DFT results

Compound  Symmetry  Method  DOS at the Fermi level [per eV per atom]
orthorhombic Yb3Ir3Ga8  Immm  r²SCAN  0.89
orthorhombic LaMg5Rh2  Immm  r²SCAN  0.46
tetragonal Ir2CoGa  P4/mmm  r²SCAN  0.69
Mo2OsB2  Pnnm  r²SCAN  0.56
tetragonal ZrTi5Mn4  P4/mmm  r²SCAN  0.97
monoclinic Pd3Te2Se2  C2/m  r²SCAN  0.46
LaPd2Sn  Pnma  r²SCAN  0.31
hexagonal AuTi4N2S  P-6m2  r²SCAN  0.71